{"formula": "AlCrRh₄Ga₂", "sg": "P4/mmm", "xc": "r2SCAN+rVV10", "magnetic moment [μB per atom]": 0.00}